Calculated properties

Calculations on LaInO3 [R3c] with HSE06 hybrid DFT yield a computed bandgap of 4.38 eV.
Calculations on ScIrAl [Cmcm] with r2SCAN meta-GGA yield a computed bandgap of 0.00 eV.
Calculations on BPSe₄ [I222] with HSE06 hybrid DFT yield a computed bandgap of 1.59 eV.
Calculations on L12 TiPd3 [Pm-3m] with r2SCAN meta-GGA yield a computed bandgap of 0.00 eV.
Calculations on Zr₁₃Rh₇ [P3m1] with r2SCAN meta-GGA yield a computed bandgap of 0.00 eV.
Calculations on Ca₁₁Si₄O₁₈S [I4/mmm] with HSE06 hybrid DFT yield a computed bandgap of 5.02 eV.
Calculations on BaTe2O6 [P312] with HSE06 hybrid DFT yield a computed bandgap of 3.33 eV.
Calculations on Sr₂SiP₄ [I4̄2d] with HSE06 hybrid DFT yield a computed bandgap of 1.49 eV.